| compound | space group | case | method | remark | result | measured |
|---|---|---|---|---|---|---|
| α-quartz-type GaAsO₄ | - | V_O defect, 6c (0.1, 0.7, 0.79) | DFT-HSE06 | further charges may be stable | (+2/0) thermodynamic transition level above the valence band edge 2.62 eV; (+2/0) thermodynamic transition level below the conduction band edge 2.79 eV | - |
| YCuOSe | P4/nmm | - | DFT-r2SCAN | - | calculated smallest valence-to-conduction band separation at the same k-point 1.77 eV | optical gap = 2.58 eV (polycrystal, bulk sample) |
| La2Pt3Al4Si2 | Cmmm | (010) surface, ending in La over Si | DFT-r2SCAN | - | work function φ 2.2 eV | - |
| CdZnS₂ | Pmc2₁ | V_S defect, Wyckoff position 2a (0, 0.18, 0.39) | DFT-HSE06 | further charges may be stable | (+2/0) thermodynamic transition level above the valence band edge 1.36 eV; (+2/0) thermodynamic transition level below the conduction band edge 1.25 eV | - |
| Mg₈ZnGa₂(100) | C2/m | outermost layer Mg, subsurface Ga, Mg and Mg | DFT-r2SCAN | - | work function φ 3.9 eV | - |
| BaAl(BO₃)F₂ | P-62c | Mg_Al defect | DFT-HSE06 | - | (0/−1) thermodynamic transition level above the valence band edge 1.21 eV; (0/−1) thermodynamic transition level below the conduction band edge 7.10 eV | - |
| stannite Cu₂BeSnS₄(103) | - | outermost layer a half-occupied layer of Cu, subsurface S, from the bulk band edges | DFT-HSE06 | - | ionisation energy 5.8 eV | - |
| SrSc2S4 | Pnma | self-trapped hole | DFT-r2SCAN | no self-trapped carrier was found | trapping energy E_trap 0.00 eV | - |